First-principles data

formula  system  functional  result
alpha-Al2O3  vacancy on the oxygen sublattice (V_O), charge +1, spin 1/2, about C2 symmetry, nucleus: Al with 5 O at 1.84 to 1.95 Å, with the most spin, mean of 2 alike  DD-PBE0 on HSE06 geometries  quadrupole coupling eQVzz/h of ²⁷Al 7.36 MHz; net spin on the atom (in its Voronoi cell) 0.219 electrons
2H-AlN  aluminum on the nitrogen site (Al_N), charge +1, spin 3/2, about C3v symmetry, nucleus: Al with 3 N at 1.85 to 1.86 Å and 1 Al at 2.37 Å, 2.37 Å from the atom with the most spin, mean of 3 alike  HSE06  quadrupole coupling eQVzz/h of ²⁷Al 8.41 MHz; field-gradient asymmetry η 0.09; net spin on the atom (in its Voronoi cell) 0.244 electrons; net s spin on the atom (in its PAW sphere) 0.024 electrons; net p spin on the atom (in its PAW sphere) 0.066 electrons; net d spin on the atom (in its PAW sphere) 0.021 electrons